| Crystal | Space group | Theory | Volume [Å³/atom] |
|---|---|---|---|
| CaAgAuGa2 | #44 | r²SCAN | 20.5 |
| LaSc2Ni9 | #166 | r²SCAN | 13.6 |